Computed values

AuHfGe (I4/mmm) | PBE | density of states within about 0.2 eV of the Fermi energy 0.267 states/eV per atom
NiCu3Al4 (P4/mmm), +1.5% biaxial strain in the (110) plane | vdW-DF-C09 | density of states within about 0.2 eV of the Fermi energy 0.248 states/eV per atom
BeGeP2 (R3m), on the lattice of BeGeAs2 | PBEsol | density of states within about 0.2 eV of the Fermi energy 0.035 states/eV per atom
La3Al (Pm-3m), on the lattice of La3Sn | PBE+D3(BJ) | density of states within about 0.2 eV of the Fermi energy 1.297 states/eV per atom
LiMgO2 (P4/mmm), at 10 GPa | r2SCAN+D3(BJ) | density of states within about 0.2 eV of the Fermi energy 0.505 states/eV per atom | average vF 3.581 10⁵ m/s
Nb2Ti2CN3 (Pmmm), +2% biaxial strain in the (100) plane | RPBE (remark: doubtful: the k-mesh, or the interpolation on it, may be too coarse) | density of states within about 0.2 eV of the Fermi energy 0.409 states/eV per atom
LuHf (P-6m2), on the lattice of HfZr | LAK | density of states within about 0.2 eV of the Fermi energy 1.058 states/eV per atom | average vF 3.156 10⁵ m/s
SbB3N4 (P-6m2) | r2SCAN+rVV10 | density of states within about 0.2 eV of the Fermi energy 0.286 states/eV per atom